DFT results

| Formula | System | Method | Remark | Result |
|---|---|---|---|---|
| V2AlC/ZnSe (001) interface | - | r2SCAN with HSE06 band edges | this method failed its lab check | n-type barrier height 0.71 eV; p-type barrier height 1.58 eV |
| LaPd5/AlP (001) interface | - | r2SCAN with HSE06 band edges | this method failed its lab check | n-type barrier height 0.75 eV; p-type barrier height 1.50 eV |
| film of Nb0.7Al0.3O2.2 on 4H-SiC | - | r2SCAN with hybrid band edges | a learned potential made the glass; this method failed a lab check: barrier for electrons | conduction band discontinuity (Nb0.7Al0.3O2.2 relative to 4H-SiC) -0.05 eV |
| Ir (001)/β-silicon nitride-type Si3N4 (10−10) | - | r2SCAN+rVV10 with HSE06 band edges | - | n-type barrier height 3.69 eV |
| Pd (100) [Fm-3m]/AlInN2 (010) [Pmc2_1] [wurtzite (10-10)] interface | - | r2SCAN+rVV10 with HSE06 band edges | this method failed a lab check: a barrier's change between two metals on one substrate | n-type barrier height 1.18 eV; p-type barrier height 1.33 eV |
| Nb5Si3/AlP (001) interface | - | r2SCAN with HSE06 band edges | this method failed its lab check | n-type barrier height 0.68 eV; p-type barrier height 1.58 eV |
| YCo5 (0001) [P6/mmm]/MgTiO3 (0001) [R-3] interface | - | r2SCAN+rVV10 with HSE06 band edges | this method failed a lab check: a barrier's change between two metals on one substrate | n-type barrier height 1.08 eV; p-type barrier height 4.19 eV |
| Ti2O3 (01-12) [R-3c]/GaP (110) [F-43m] interface | - | r2SCAN+rVV10 with HSE06 band edges | this method failed a lab check: a barrier's change between two metals on one substrate | n-type barrier height 1.39 eV; p-type barrier height 0.82 eV |
| Ge_Ga substitutional defect at the interface between Pt(110) and β-Ga2O3(100) | at a coverage of 1.89 × 10¹⁴ atoms cm⁻² | DFT-HSE06 | a lone dopant may differ; an idealized interface; the same calculation in r2SCAN failed its lab check on Si and Ge | electron SBH 0.85 eV; valence-band Schottky barrier 3.34 eV |
| Ta/AlSb (001) interface | - | r2SCAN with HSE06 band edges | this method failed a lab check: a barrier's change between two contacts on one III–V crystal; this method failed a lab check: a barrier's change between two nitrides or other such compounds on Si or Ge | n-type barrier height 0.97 eV; p-type barrier height 0.60 eV |
| Sb/Ge (110) interface | - | r2SCAN with HSE06 band edges | - | n-type barrier height 0.51 eV; p-type barrier height 0.14 eV |
| Hf2Ga3/SiGe (100) interface | - | r2SCAN with HSE06 band edges | this method failed its lab check | n-type barrier height 0.57 eV; p-type barrier height 0.46 eV |
| PtAl2/AlGaAs2 (001) interface | - | r2SCAN with HSE06 band edges | this method failed its lab check | n-type barrier height 1.20 eV; p-type barrier height 0.54 eV |
| Hf5Ge3/Ge (100) interface | - | r2SCAN with HSE06 band edges | - | n-type barrier height 0.75 eV; p-type barrier height -0.10 eV |
| Hf3AlN (001) [Cmcm]/MoSe2 (0001) [P6_3/mmc] interface | - | r2SCAN+rVV10 with HSE06 band edges | this method failed a lab check: a barrier's change between two metals on one substrate | n-type barrier height 0.81 eV; p-type barrier height 0.59 eV |
| substitutional Ge on the Si site at the C49-TiSi2(021)/Si(110) interface | at a coverage of 1.19 × 10¹⁴ atoms cm⁻² | DFT-HSE06 | an idealized interface; the same calculation in r2SCAN failed its lab check | electron SBH 0.55 eV; valence-band Schottky barrier 0.60 eV |
| TiN(001)/InP(001) heterojunction with Be replacing In at the interface | at a coverage of 1.43 × 10¹⁴ atoms cm⁻² | DFT-r2SCAN | the Fermi level reaches a band edge; an idealized interface; this method failed its lab check on Si and Ge | electron SBH 1.05 eV; valence-band Schottky barrier -0.02 eV |
| HfSi2/O-terminated diamond (100) interface | - | r2SCAN with HSE06 band edges | this method failed its lab check | n-type barrier height 2.78 eV; p-type barrier height 2.52 eV |
| LiPb (11-20) [R-3m]/BaMg2As2 (0001) [P-3m1] interface | - | r2SCAN+rVV10 with HSE06 band edges | this method failed a lab check: a barrier's change between two metals on one substrate | n-type barrier height 0.76 eV; p-type barrier height 0.81 eV |
| PdH/4H-SiC (000-1) interface | - | r2SCAN with HSE06 band edges | this method failed its lab check | n-type barrier height 0.80 eV; p-type barrier height 2.34 eV |
| NiAl (110)/1L-GeSe contact | - | r2SCAN+rVV10 with HSE06 band edges | the sheet didn't stay whole; this method failed a lab check: a barrier's change between two contacts, against spectra | n-type barrier height 1.173 eV; p-type barrier height 0.697 eV |
| amorphous Sc0.6La0.4O1.5 on 4H-SiC | - | r2SCAN with hybrid band edges | a learned potential made the glass; this method failed a lab check: barrier for electrons | conduction band discontinuity (Sc0.6La0.4O1.5 relative to 4H-SiC) 0.667 eV |
| AuZn (110) [Pm-3m]/GeO2 (10-10) [P3_121] interface | - | r2SCAN+rVV10 with HSE06 band edges | this method failed a lab check: a barrier's change between two metals on one substrate | n-type barrier height 1.48 eV; p-type barrier height 3.95 eV |
| amorphous Ta0.8Y0.2O1.4N0.6 on GaN | - | r2SCAN with hybrid band edges | a learned potential made the glass; this method failed a lab check: barrier for electrons | conduction band discontinuity (Ta0.8Y0.2O1.4N0.6 relative to GaN) 0.581 eV |
| the interface of Pt(001) on GaN(0001) | - | DFT-HSE06 | the cell has a built-in field; an idealized interface; the same calculation in r2SCAN failed its lab check on Si and Ge | electron SBH 2.04 eV; valence-band Schottky barrier 1.16 eV |
| Zr2Si on AlAs(001) | - | r2SCAN with HSE06 band edges | this method failed its lab check | n-type barrier height 0.76 eV; p-type barrier height 1.23 eV |
| Gd on GaN(000-1) | - | r2SCAN with HSE06 band edges | this method failed its lab check; 4f levels left out | n-type barrier height 0.75 eV; p-type barrier height 2.40 eV |
| LaC2/GaN (000-1) interface | - | r2SCAN with HSE06 band edges | this method failed its lab check | n-type barrier height 0.47 eV; p-type barrier height 2.68 eV |
| Cu(001) on Si3N4(0001) (α-silicon nitride structure) | - | r2SCAN+rVV10 with HSE06 band edges | - | n-type barrier height 3.94 eV |
| ZrC (100) [Fm-3m]/MgGeP2 (110) [I-42d] interface | - | r2SCAN+rVV10 with HSE06 band edges | this method failed a lab check: a barrier's change between two metals on one substrate | n-type barrier height 0.50 eV; p-type barrier height 1.59 eV |
| P6/mmm FeSn(0001) on F-43m CdTe(111)B | - | r2SCAN+rVV10 with HSE06 band edges | this method failed a lab check: a barrier's change between two metals on one substrate | n-type barrier height 0.46 eV; p-type barrier height 0.83 eV |
| W2C (010) [Pbcn]/InP (110) [F-43m] interface | - | r2SCAN+rVV10 with HSE06 band edges | this method failed a lab check: a barrier's change between two metals on one substrate | n-type barrier height 0.54 eV; p-type barrier height 0.85 eV |